{"formula": "perovskite CaTiO3 with 4 Sr for Ca and 4 Zr for Ti in 8 formula units", "case": "one quasi-random cell, stress-free, space group P1", "xc": "PBEsol", "remark": "not checked against measurements", "maximum zone-center optical frequency ω_max for the 40-atom cell excluding LO-TO splitting [cm-1]": 799}